First-principles data

compound  symmetry  functional  net magnetic moment [μB/atom]
orthorhombic bismuth bromide  No. 62  r2SCAN+rVV10  0.00